Computed values

Ag₃FeF₈ [No. 1], (100) face, F termination above 3 F by r2SCAN => E_vac − E_F 8.11 eV
Ho3Ag4Sn4 [Immm], (100) surface, ending in Ho3Ag4Sn4 over Ho3Ag4Sn4 by r2SCAN => E_vac − E_F 4.23 eV
IrNb₃S₈ [No. 15], (001) face, S termination above 2 S by r2SCAN+rVV10 => E_vac − E_F 5.44 eV
TiCoGe [No. 189], (112̄1) face, 2 Ge termination above 2 Ti by r2SCAN => E_vac − E_F 4.56 eV
YbHgSn [No. 186], (101̄0) face, HgSn termination above 2 Yb by r2SCAN => E_vac − E_F 4.43 eV
Ag₄Cu₃F₁₀ [No. 139], (103) face, Ag termination above F by r2SCAN => E_vac − E_F 5.45 eV
CuTiSn₂S₅ [No. 36], (001) face, SnS termination above S by r2SCAN+rVV10 => E_vac − E_F 4.83 eV
Ge₇Si₉ [No. 1], (120) face, Ge₄Si₄ termination above Ge₃Si₅ by r2SCAN => E_vac − E_F 4.82 eV